First-principles data

Crystal, Symmetry, System, Functional, Remark, Result
solid Ga2(C6H14N3)2(Et)4, -, P-1 molecular crystal with 1 formula unit in the primitive unit cell, rev-vdW-DF2, -, mean Ga-C bond length 2.022 Å; mean Ga-N bond length 2.146 Å; shortest intermolecular N-H contact 2.66 Å; shortest intermolecular H-H contact 2.22 Å; shortest intermolecular C-H contact 2.83 Å
adsorbate-free Mo(110), -, "surface Mo atom (bonded to 10 Mo, and to C of the adsorbate; level with the adsorbate-free surface's top heavy atom; one of 3 alike) beside the adsorbed product of the step NMe2* → NMe* + CH3* (earlier: NMe2 is adsorbed alone), coverage = 0.89/nm2", r²SCAN+rVV10, the product may have lower forms, shortest bond length Mo-Mo 2.61 Å; longest bond length Mo-Mo 3.16 Å; bond length Mo-C (to the adsorbate) 2.41 Å
LiF surface with (100) orientation, -, "reaction Li* + CO(g) → Li(CO)* at a top Li atom (originally bonded to 5 F), 1.18 nm² supercell", RPBE//r²SCAN+rVV10, not checked against measurements, reaction energy of the ligand's uptake 0.07 eV
unsupported (100) slab of rutile TiO2 (space group P42/mnm) containing 6 cation layers, -, "both faces substituted, each with 3 × (NH instead of O) per 54 Å², 2×2 cell", r²SCAN on r²SCAN+rVV10 geometries, not checked against measurements, "surface energy (mean of both faces, relative to the crystal and free NH3 and H2O at 0 K) 1.91 J/m2; energy change from the bare film (per O replaced by NH, taking up NH3 and giving off H2O, negative if favorable) 1.117 eV"
monoclinic ZrO2, P21/c, "H–H defect pair (H_i–H_i), charge +1, spin 1/2, about C1 symmetry, nucleus: O with 4 Zr at 2.15 to 2.27 Å, 3.87 Å from the atom with the most spin", r²SCAN on HSE06 geometries, this charge is never the stable one; in a test radical the isotropic part was over 25% off the all-electron value, isotropic ¹⁷O hyperfine coupling a -2.65 MHz; axial ¹⁷O hyperfine coupling b (A∥ = a + 2b) -2.69 MHz
O vacancy near an interface of the HfO2/SiO2/Si(001) stack, -, "0.1 Å into the amorphous HfO2 from interface 2, the first interface of SiO2 with HfO2, at a site bonded to 2 Hf + 1 Si", HISS, one site in one model; one charge is only metastable; the glass itself may hold the carrier; the defect moves or rebonds away from this site; includes a wider rearrangement of the stack; not converged with the cell's size; a lower structure may be missing; the same calculation in HSE06 missed its lab check, transition level above valence band of Si (+2/+1) 2.33 eV
free-standing (0001) film of 10 cation layers cut from layered hexagonal (P63/mmc) GaN, -, "Miller indices referred to a 3.3 × 3.3 × 4.7 Å cell, clean surface", r²SCAN+rVV10, not checked against measurements, surface stress along the cell's 3.31 Å edge (positive if tensile) 2.10 N/m; surface stress perpendicular to the cell's 3.31 Å edge (positive if tensile) 2.11 N/m; magnitude of the shear surface stress along the cell's 3.31 Å edge 0.01 N/m
isolated neutral Al–Si diatomic system, -, "head-on approach along the lowest potential curve found, at the stated c.m. energy", scalar-relativistic CCSD(T), not checked against measurements, distance of closest approach (at 1000 eV) 0.3787 Å; distance of closest approach (at 3000 eV) 0.2322 Å
Ta(CH3O)2(NH)* on the N-terminated ε-TaN(10-11) surface, -, -, optB88-vdW//rev-vdW-DF2, the same calculation in rev-vdW-DF2 missed its lab check, "formation energy (against Ta(s), CH4(g), H2O(g), NH3(g) and H2(g)) -3.62 eV"
Cl interstitial in amorphous In-Zn-O (In:Zn = 5:1), -, "site where it relaxes to chloride at q = -1, with Cl–In bonds of 2.64 and 2.92 Å, Fermi level at the CBM, referenced to ½Cl2", HSE06 (relaxed in HSE06), a learned potential made the glass; not checked against measurements; one site in one model, formation energy (charge -1) 0.20 eV
aqueous cleavage of the Si-N bond of Si(NH2)2(OH)-NHSiH3 (a cluster model of silicon nitride) by water (helped by acetic acid), -, "microsolvated by 3 extra waters, 1 mol/L etchant, associative route", ωB97M-V/SMD//B3LYP-D4, this method missed its lab check, "Gibbs energy of the reactant complex relative to the separated reactants (25 °C) 5.9 kJ/mol; Gibbs energy of the first transition state relative to the separated reactants (Si-O forms, 25 °C) 18.1 kJ/mol; Gibbs energy of the first intermediate relative to the separated reactants (adduct, 25 °C) 10.8 kJ/mol; Gibbs energy of the second intermediate relative to the separated reactants (adduct, 25 °C) -3.9 kJ/mol; Gibbs energy of the third transition state relative to the separated reactants (2 H transfers, 25 °C) 3.4 kJ/mol; Gibbs energy of the third intermediate relative to the separated reactants (adduct, 25 °C) -39.4 kJ/mol"
elementary step CH3C(CH3)OH* + * → CH3C(CH3)O* + H* on Cu(111), -, -, rev-vdW-DF2, this method missed its lab check, activation barrier from the adsorbed reactant 0.40 eV
a-Al2O3 slab with 7.2 surface OH per nm², -, "reaction O-H* + Ru(tmm)(CO)3 → O-Ru(CO)3(tmm·H)* (Ru(tmm)(CO)3 = tricarbonyl(trimethylenemethane)ruthenium) at a full inhibitor layer of acetylacetone (enol) (bound by Hacac + OH* → C5H7O2* + H2O; 3.6 per nm²), 1.11 nm² supercell, gas pressure 10 Pa", transition-state theory on optB88-vdW//r²SCAN+rVV10, "not checked against measurements; a higher saddle may lie on the way; a surface atom is drawn up, over an unknown barrier; an unconfirmed saddle; one patch of a glass that a learned potential made; the product can fall back, so it assumes a further step that takes 1 s; the slab has a lower form; with estimated vibrations", "log10 of the net rate per site in s⁻¹, ignoring competing reactions (150 °C) -30.1; log10 of the net rate per site in s⁻¹, ignoring competing reactions (250 °C) -27.1; log10 of the net rate per site in s⁻¹, ignoring competing reactions (350 °C) -25.0"
H interstitial at the coincidence-lattice interface between Al3Sc(111) and Ti(0001), -, "one solute per 0.87 nm² of interface, lattice-matched at 1:4 surface cells with a 0° twist, mismatch strain of -1.6% and -1.6% taken up by Ti", r2SCAN meta-GGA, "not checked against measurements; an idealized interface, with no sites tried inside the Ti", segregation energy from an interstitial site in bulk Al3Sc (negative if bound) (most stable site) -1.48 eV
Si3H8 adsorbed on the Si-terminated (111) face of C54-type TiSi2 after preadsorption of 10.3 Cl atoms per nm², -, supercell area of 1.36 nm², rev-vdW-DF2, the surface itself rearranges; the layer rearranges into a lower form than its reference; an adsorbed state may be short-lived; it may split as it lands; the layer has a lower arrangement that the search missed; may include a further rebuilding of the surface, net Bader charge on the adsorbate 0.01 e; work function change on adsorption 0.00 eV; highest harmonic wavenumber of the adsorbate 2161 cm-1
reaction Ru(Me-amd)* + O* → Ru(CH3NC(CH3)NCH2)* + OH* on Ru(10-11), -, "Me-amd: N,N'-dimethylacetamidinate", r²SCAN+rVV10//rev-vdW-DF2, this method puts whole depositions too far uphill, reaction energy (each species adsorbed separately) 0.27 eV
gas-phase EI fragmentation pathway CH2FCl + e⁻ → CH2Cl + F⁺ + 2e⁻, -, -, CCSD(T)//ωB97X-D3(BJ), -, thermochemical threshold energy at 0 K 21.98 eV
"O-deficient, Zn-doped monoclinic ZrO2 (P21/c), 9.38% of cation sites holding Zn and 4.69% of O sites empty for charge neutrality", -, "zero external stress, random alloy modelled by one Zr29Zn3O61 SQS", r²SCAN+rVV10, -, mean static permittivity (at fixed strain) 19.4; lowest principal static permittivity (at fixed strain) 17.0; middle principal static permittivity (at fixed strain) 20.3; highest principal static permittivity (at fixed strain) 20.8
the gas-phase dissociative ionization e⁻ + CuCl(PH3) → Cu(PH3) + Cl⁺ + 2 e⁻, -, -, B2GP-PLYP-D3(BJ)//ωB97X-D3(BJ), not checked against measurements, thermochemical threshold energy at 0 K 17.91 eV
"vacancy-compensated Yb-doped Pca2₁ ZrO2, Yb on 6.25% of cation sites and vacancies on 1.56% of O sites", -, "zero external stress, random alloy modelled by one Zr30Yb2O63 SQS", DFT (PBEsol), not checked against measurements, Hill bulk modulus 205 GPa; Hill shear modulus 95 GPa
Cl_O in amorphous In-Zn oxide (In:Zn = 1:5), -, "O site originally coordinated by three Zn at 1.96, 1.98 and 2.00 Å and one In at 2.23 Å", DD-PBE0, a learned potential made the glass; not checked against measurements; one site in one model, "reaction energy of filling the O vacancy (negative if favourable) (from ½Cl2, charge 0 when empty and +1 when filled, Fermi level at the conduction band minimum) -1.81 eV; reaction energy of filling the O vacancy (negative if favourable) (from ½Cl2, charge +2 when empty and +1 when filled, Fermi level at the conduction band minimum) -2.63 eV"
a-In–Ga–Zn–O with cation ratio In:Ga:Zn = 1:3:2, -, "O atom (bonded to 2 Ga and 1 Zn at 1.85 to 2.03 Å), quenched, defect-free, sample ID 7", r2SCAN meta-GGA, "such values missed their lab check; a learned potential made the glass; the sign means little, as η is near 1", quadrupole coupling C_Q of ¹⁷O 4.99 MHz; field-gradient asymmetry η 0.91
amorphous HfO2 surface with OH at an areal density of 6.7 nm⁻², -, "surface Hf atom (bonded to 6 O, and to N of the adsorbate; 3.2 Å below the adsorbate-free surface's top heavy atom) beside intact adsorbed imidazole, coverage = 0.84/nm2", r²SCAN ΔSCF on r²SCAN+rVV10 geometries, "its lab check passed, but had no case like this; one small patch, and a learned potential made the glass; less sure for a transition metal in a compound", core-level Hf 4f7/2 binding-energy shift (relative to the substrate's own line) 0.25 eV; initial-state part of the Hf 4f7/2 shift (relative to the substrate's own line) 0.17 eV; final-state (screening) part of the Hf 4f7/2 shift (relative to the substrate's own line) 0.08 eV
iridium (211) surface with adsorbed NH2, -, supercell area of 1.09 nm², rev-vdW-DF2, at best metastable in rev-vdW-DF2; lies above a mixture of thinner and denser layers in rev-vdW-DF2, "mean formation energy per adsorbate (16.4 per nm², against NH3(g) and H2(g)) 0.42 eV"